Computed values

When CuNiPdSb (F-43m) is calculated with DFT (r2SCAN), the electrons per atom (filled shells, Ni 3d) is 9.0, the band centre from the Fermi level (filled shells, Ni 3d) is -1.68 eV, the electrons per atom (filled shells, Pd 4d) is 9.4, the band centre from the Fermi level (filled shells, Pd 4d) is -3.84 eV, the electrons per atom (filled shells, Cu 3d) is 9.8 and the band centre from the Fermi level (filled shells, Cu 3d) is -2.84 eV.

When SrSe (P63/mmc) is calculated with r²SCAN+rVV10, the electrons per atom (filled shells, Se 4p) is 5.5 and the band centre from the valence band top (filled shells, Se 4p) is -1.29 eV.

When In3MgSc12 (P4/mmm) is calculated with DFT (r2SCAN), the electrons per atom (filled shells, Sc 3d) is 1.9, the band centre from the Fermi level (filled shells, Sc 3d) is -0.96 eV, the electrons per atom (filled shells, In 5s) is 1.3, the band centre from the Fermi level (filled shells, In 5s) is -5.85 eV, the electrons per atom (filled shells, In 5p) is 2.9 and the band centre from the Fermi level (filled shells, In 5p) is -1.89 eV.

When AlCo3Ge4Y2 (P-4m2) is calculated with DFT (r2SCAN), the electrons per atom (filled shells, Y 4d) is 2.2, the band centre from the Fermi level (filled shells, Y 4d) is -2.82 eV, the electrons per atom (filled shells, Co 3d) is 8.0, the band centre from the Fermi level (filled shells, Co 3d) is -1.64 eV, the electrons per atom (filled shells, Al 3p) is 2.2 and the band centre from the Fermi level (filled shells, Al 3p) is -4.55 eV.

When AuGaTi6 (Pm-3) is calculated with DFT (r2SCAN), the electrons per atom (filled shells, Ga 4p) is 2.8 and the band centre from the Fermi level (filled shells, Ga 4p) is -2.45 eV.

We ran r²SCAN+rVV10 on C26H34Cl2N6O4 (P-1) and found that its electrons per atom (filled shells, N 2p) is 3.7, its band centre from the valence band top (filled shells, N 2p) is -4.81 eV, its electrons per atom (filled shells, Cl 3p) is 5.7 and its band centre from the valence band top (filled shells, Cl 3p) is -1.18 eV.

When SrZnAs2 (Pnma) is calculated with DFT (r2SCAN), the electrons per atom (filled shells, Zn 3d) is 10, the band centre from the Fermi level (filled shells, Zn 3d) is -7.95 eV, the electrons per atom (filled shells, As 4s) is 1.8, the band centre from the Fermi level (filled shells, As 4s) is -10.86 eV, the electrons per atom (filled shells, As 4p) is 4.3 and the band centre from the Fermi level (filled shells, As 4p) is -2.86 eV.

We ran DFT (r2SCAN) on Co3Mn (Immm) and found that its electrons per atom (filled shells, Mn 3d) is 5.8, its band centre from the Fermi level (filled shells, Mn 3d) is -2.36 eV, its electrons per atom (filled shells, Co 3d) is 7.7 and its band centre from the Fermi level (filled shells, Co 3d) is -2.99 eV.

When Rb6H2ICl3 (C2/m) is calculated with r²SCAN+rVV10, the electrons per atom (filled shells, Cl 3p) is 5.8 and the band centre from the valence band top (filled shells, Cl 3p) is -2.45 eV.

We ran r²SCAN+U on NiO6PbU (P312) and found that its electrons per atom (filled shells, Pb 6s) is 1.0, its band centre from the valence band top (filled shells, Pb 6s) is -7.18 eV, its electrons per atom (filled shells, Pb 6p) is 0.8, its band centre from the valence band top (filled shells, Pb 6p) is -3.90 eV, its electrons per atom (filled shells, Ni 3d) is 8.2 and its band centre from the valence band top (filled shells, Ni 3d) is -2.66 eV.

When BeCoO6Si2 (Ibam) is calculated with r²SCAN+U, the electrons per atom (filled shells, Co 3d) is 7.2, the band centre from the valence band top (filled shells, Co 3d) is -2.39 eV, the electrons per atom (filled shells, Si 3p) is 0.9, the band centre from the valence band top (filled shells, Si 3p) is -5.29 eV, the electrons per atom (filled shells, O 2p) is 5.2 and the band centre from the valence band top (filled shells, O 2p) is -3.56 eV.

We ran DFT (r2SCAN) on LaN2PaTe (I4mm) and found that its electrons per atom (filled shells, Pa 5f) is 1.6, its band centre from the valence band top (filled shells, Pa 5f) is -1.80 eV, its electrons per atom (filled shells, N 2p) is 3.7, its band centre from the valence band top (filled shells, N 2p) is -2.40 eV, its electrons per atom (filled shells, Te 5s) is 1.7 and its band centre from the valence band top (filled shells, Te 5s) is -10.25 eV.

We ran DFT (r2SCAN) on HgP14Pb (Pnma) and found that its electrons per atom (filled shells, Hg 5d) is 9.9, its band centre from the valence band top (filled shells, Hg 5d) is -6.92 eV, its electrons per atom (filled shells, Pb 6s) is 1.9, its band centre from the valence band top (filled shells, Pb 6s) is -7.27 eV, its electrons per atom (filled shells, Pb 6p) is 1.8 and its band centre from the valence band top (filled shells, Pb 6p) is -2.82 eV.

We ran r²SCAN+U on MnMoO4 (Cmcm) and found that its electrons per atom (filled shells, Mn 3d) is 5.1, its band centre from the valence band top (filled shells, Mn 3d) is -2.25 eV, its electrons per atom (filled shells, Mo 4d) is 3.4, its band centre from the valence band top (filled shells, Mo 4d) is -5.08 eV, its electrons per atom (filled shells, O 2p) is 4.8 and its band centre from the valence band top (filled shells, O 2p) is -3.60 eV.

When Sc5In3 (P63/mcm) is calculated with DFT (r2SCAN), the electrons per atom (filled shells, Sc 3d) is 1.7, the band centre from the Fermi level (filled shells, Sc 3d) is -0.99 eV, the electrons per atom (filled shells, In 5s) is 1.3, the band centre from the Fermi level (filled shells, In 5s) is -5.53 eV, the electrons per atom (filled shells, In 5p) is 2.8 and the band centre from the Fermi level (filled shells, In 5p) is -1.61 eV.

We ran r²SCAN+rVV10 on CdGeI6Rb2 (R-3) and found that its electrons per atom (filled shells, Rb 4p) is 6.0, its band centre from the valence band top (filled shells, Rb 4p) is -10.44 eV, its electrons per atom (filled shells, Cd 4d) is 10, its band centre from the valence band top (filled shells, Cd 4d) is -8.36 eV, its electrons per atom (filled shells, Ge 4s) is 1.9 and its band centre from the valence band top (filled shells, Ge 4s) is -6.61 eV.